Simulation summary

Rh2GaAl8 in C2/m
functional: r²SCAN
electron population outside the atomic regions per formula unit: 0.98

hcp lutetium
functional: r²SCAN
electron population outside the atomic regions per formula unit: 0.02

ScHf2Zr4 in R-3m
functional: r²SCAN
electron population outside the atomic regions per formula unit: 0.19

Sc5Te2 in Cmcm
functional: r²SCAN
electron population outside the atomic regions per formula unit: 0.32